DFT results

formula; space group; system; theory; remark; substitution energy [eV]
NbSi5C6; P3m1; boron-on-carbon substitution (site 4 of 6), 1 in every 24 substituted; DFT-PBE; doubtful: it includes the strain energy of another functional's geometry; 1.79
titanium molybdenum nitride TiMoN2; P-6m2; sulfur-on-nitrogen substitution, 1 in every 18 substituted; DFT-PBEsol; -; 3.02
Cd6SSe5; R3; magnesium-on-cadmium substitution (site 3 of 4), 1 in every 12 substituted; AM05; doubtful: it includes the strain energy of another functional's geometry; -1.22
α-cristobalite SiO2; -; germanium-on-silicon substitution, 1 in every 8 substituted; DFT-PBE; -; 3.72
Ge3Si3N8; C2; Ga substituting for Si (site 2 of 2), 1 in 6; DFT (LDA); -; 2.93
scandium indium nitride Sc4InN5; C2/m; carbon-on-nitrogen substitution (next to 6 Sc), 1 in every 15 substituted; MACE-MPA-0 (machine-learned potential); -; 3.28